| formula | symmetry | case | method | remark | result |
|---|---|---|---|---|---|
| diamond cubic Si | Fd3̄m, #227 | point defect Ir_Si, charge state +1 | PBEsol (partly with r2SCAN force constants) + T-matrix | not checked against measurements; from a small supercell, whose images affect the defect strongly | lowest resonant phonon-scattering frequency (sharp or broad, from the scattering phase shifts) 2.1 THz |
| O interstitial in an amorphous Ga-Zn mixed oxide (Ga:Zn = 1:2 by moles of metal) | - | at a site where it rests at charge 0 as a peroxide ion, with O bonded to Zn at 1.97 Å, Ga at 2.21 Å, Zn at 2.24 Å, and O bonded to Zn at 1.93 Å, Zn at 2.00 Å | HISS | a learned potential made the glass; not checked against measurements, and a related check on crystals missed; a single hole may be bound too weakly; one site in one model; includes a lasting rearrangement of the glass; a lower form of another sort isn't counted | transition level below conduction band (-1/-2) 2.60 eV; transition level above valence band (-1/-2) 1.09 eV |
| amorphous In-Ga mixed oxide with a molar In-to-Ga ratio of 1:1 | - | Ga atom (bonded to 4 O; 3.62 Å from the defect) at an O vacancy holding one H (charge +1; as H on metal; the missing O was bonded to 1 In and 2 Ga; nearest metals Ga at 1.6 Å, In at 2.2 Å, Ga at 2.8 Å, In at 3.4 Å and Ga at 3.6 Å) | LAK on r2SCAN geometries | such values missed their lab check; a learned potential made the glass; includes a lasting rearrangement of the glass | quadrupole coupling C_Q of ⁷¹Ga -18.9 MHz |
| Si₃N₄ on (111)-oriented Si | - | N atom (bonded to 1 H at 1.01 Å and 2 Si at 1.68 to 1.72 Å; 3.2 Å from the defect's centre; 5.0 Å into the amorphous Si3N4 from the other interface) at an N vacancy (charge +1; 4.2 Å into the amorphous Si3N4 from the interface) in a stack | r2SCAN ΔSCF on HSE06 geometries | atoms' shifts narrowly missed their lab check; one small model of the interface; atoms move off their sites | core-level N 1s binding-energy shift (relative to the mean line inside the amorphous Si3N4 without the defect) 0.52 eV |